With PBE0-D3(BJ)/SMD//B3LYP-D4, we obtain for the aqueous-phase reaction between H2O2 and GaCl2(NH2)(H2O) forming GaCl2(ONH2)(H2O) and H2O (1 mol dm⁻³ in pure water, undissociated forms, no explicit solvent) (remark: checked against only a few measurements) a Gibbs energy of reaction at 25 °C of -77.1 kJ/mol.